Ta2Ge (Pnma), interstitial P by DFT (r2SCAN) -> P–host binding energy for a single guest atom -1.83 eV, volume change on inserting one P atom 17.5 Å3, difference in total cell magnetic moment (with minus without one interstitial P atom) 0.00 Bohr magnetons
Ti3Cu2 (I4/mmm), interstitial P by DFT (r2SCAN) -> P–host binding energy for a single guest atom 1.83 eV, volume change on inserting one P atom 19.8 Å3, difference in total cell magnetic moment (with minus without one interstitial P atom) 0.02 Bohr magnetons
Ti1 W3 (No. 225), point defect P_i by DFT (r2SCAN) -> P–host binding energy for a single guest atom -2.33 eV, volume change on inserting one P atom 19.2 Å3, difference in total cell magnetic moment (with minus without one interstitial P atom) 0.00 Bohr magnetons
N1 Zn3 Zr3 (No. 227), point defect P_i by DFT (r2SCAN) -> P–host binding energy for a single guest atom 0.04 eV, volume change on inserting one P atom 14.9 Å3, difference in total cell magnetic moment (with minus without one interstitial P atom) 0.00 Bohr magnetons
Nb4 O6 Sr1 (No. 123), point defect P_i by DFT (r2SCAN) (remark: with one O atom pushed out of its site) -> P–host binding energy for a single guest atom -2.17 eV, volume change on inserting one P atom 19.6 Å3
Be1 Cd1 Te2 (No. 33), point defect P_i by r2SCAN+rVV10 -> P–host binding energy for a single guest atom -2.61 eV, volume change on inserting one P atom 29.2 Å3, difference in total cell magnetic moment (with minus without one interstitial P atom) 1 Bohr magnetons
Be1 Ga1 Ir2 (No. 225), point defect P_i by DFT (r2SCAN) -> P–host binding energy for a single guest atom -3.08 eV, volume change on inserting one P atom 18.2 Å3, difference in total cell magnetic moment (with minus without one interstitial P atom) 0.00 Bohr magnetons
C49 HfSi2 (Cmcm), interstitial P by DFT (r2SCAN) (remark: with one Si atom pushed out of its site, with the framework broken) -> P–host binding energy for a single guest atom -3.47 eV
Sc6IrO12 (R-3), interstitial P by DFT (r2SCAN) (remark: may include the filling of a band) -> P–host binding energy for a single guest atom 4.06 eV
Ir3 Si2 (No. 164), point defect P_i by DFT (r2SCAN) (remark: with one Si atom pushed out of its site, with the framework broken) -> P–host binding energy for a single guest atom -1.55 eV
C4 Sc3 (No. 128), point defect P_i by DFT (r2SCAN) (remark: with the framework broken) -> P–host binding energy for a single guest atom -2.21 eV
Hf1 N2 Ta1 (No. 57), point defect P_i by DFT (r2SCAN) (remark: with one N atom pushed out of its site) -> P–host binding energy for a single guest atom -5.62 eV, volume change on inserting one P atom 20.7 Å3
Ca2 Gd1 O3 (No. 164), point defect P_i by DFT (r2SCAN) (remark: with one O atom pushed out of its site, with the framework broken) -> P–host binding energy for a single guest atom -0.41 eV
Zr2GaC (P63/mmc), interstitial P by DFT (r2SCAN) (remark: with one Ga atom pushed out of its site, with the framework broken) -> P–host binding energy for a single guest atom 2.32 eV
Mo1 Ru3 (No. 187), point defect P_i by DFT (r2SCAN) -> P–host binding energy for a single guest atom -1.87 eV, volume change on inserting one P atom 17.5 Å3, difference in total cell magnetic moment (with minus without one interstitial P atom) 0.00 Bohr magnetons
In1 N2 Sc3 (No. 194), point defect P_i by DFT (r2SCAN) -> P–host binding energy for a single guest atom -1.37 eV, volume change on inserting one P atom 9.9 Å3, difference in total cell magnetic moment (with minus without one interstitial P atom) 0.00 Bohr magnetons
Ni2 P3 Ti4 (No. 38), point defect P_i by DFT (r2SCAN) -> P–host binding energy for a single guest atom -1.13 eV, volume change on inserting one P atom 18.9 Å3, difference in total cell magnetic moment (with minus without one interstitial P atom) 0.00 Bohr magnetons
epsilon-cobalt monosilicide, point defect P_i by DFT (r2SCAN) (remark: with the framework broken) -> P–host binding energy for a single guest atom -6.24 eV
Zr6ON (R32), interstitial P by DFT (r2SCAN) -> P–host binding energy for a single guest atom 1.83 eV, volume change on inserting one P atom 15.3 Å3, difference in total cell magnetic moment (with minus without one interstitial P atom) 0.00 Bohr magnetons
Ta1 W7 (No. 123), point defect P_i by DFT (r2SCAN) -> P–host binding energy for a single guest atom -4.50 eV, volume change on inserting one P atom 21.0 Å3, difference in total cell magnetic moment (with minus without one interstitial P atom) 0.00 Bohr magnetons
L21 Co2MnSn, point defect P_i by DFT (r2SCAN) -> P–host binding energy for a single guest atom -2.83 eV, volume change on inserting one P atom 26.6 Å3, difference in total cell magnetic moment (with minus without one interstitial P atom) 1.89 Bohr magnetons
Hg1 Mg1 S1 Se1 (No. 160), point defect P_i by r2SCAN+rVV10 -> P–host binding energy for a single guest atom -2.31 eV, volume change on inserting one P atom 21.2 Å3, difference in total cell magnetic moment (with minus without one interstitial P atom) 1 Bohr magnetons
N5 Sc4 Zr1 (No. 71), point defect P_i by DFT (r2SCAN) (remark: with one N atom pushed out of its site) -> P–host binding energy for a single guest atom -6.32 eV, volume change on inserting one P atom 22.4 Å3
IrPt2 (P-3m1), interstitial P by DFT (r2SCAN) -> P–host binding energy for a single guest atom -0.82 eV, volume change on inserting one P atom 19.5 Å3, difference in total cell magnetic moment (with minus without one interstitial P atom) 0.00 Bohr magnetons
ScZr3N4 (Pm-3m), interstitial P by DFT (r2SCAN) (remark: with one N atom pushed out of its site) -> P–host binding energy for a single guest atom -5.59 eV, volume change on inserting one P atom 21.6 Å3
Al7 C3 N3 (No. 186), point defect P_i by DFT (r2SCAN) -> P–host binding energy for a single guest atom -3.05 eV, volume change on inserting one P atom 2.3 Å3, difference in total cell magnetic moment (with minus without one interstitial P atom) 0.00 Bohr magnetons
Co8 Ni3 (No. 12), point defect P_i by DFT (r2SCAN) -> P–host binding energy for a single guest atom -1.73 eV, volume change on inserting one P atom 16.8 Å3, difference in total cell magnetic moment (with minus without one interstitial P atom) -1.3 Bohr magnetons
Cs2 K2 O5 Te1 (No. 136), point defect P_i by DFT (r2SCAN) (remark: with the framework broken) -> P–host binding energy for a single guest atom 2.91 eV
Eu1 In5 Ni1 (No. 123), point defect P_i by DFT (r2SCAN) (remark: with the framework broken) -> P–host binding energy for a single guest atom -0.20 eV
monoclinic Dy2O3 (C2/m), interstitial P by DFT (r2SCAN) (remark: with the framework broken) -> P–host binding energy for a single guest atom -4.11 eV
BaNiGe (Pnma), interstitial P by DFT (r2SCAN) (remark: with the framework broken) -> P–host binding energy for a single guest atom 0.48 eV
Ga4 Mg8 Sr1 (No. 139), point defect P_i by DFT (r2SCAN) (remark: with the framework broken) -> P–host binding energy for a single guest atom 0.40 eV